## low-density a-InGaZnO$_4$ model with ρ = 4.75 g·cm⁻³, O atom (bonded to 2 Ga and 1 Zn at 1.82 to 2.01 Å) (the higher in coupling of 2 such), defect-free, quenched sample 2
HSE06 on r2SCAN geometries results
remark: such values missed their lab check; a learned potential made the glass
quadrupole coupling C_Q of ¹⁷O: 6.04 MHz